Computed values

Within HSE12s, the (110) tetragonal Cs5HF4 surface (I4/m) (t_film = 13.4 Å) is found to have a theoretical smallest direct gap of 3.745 eV.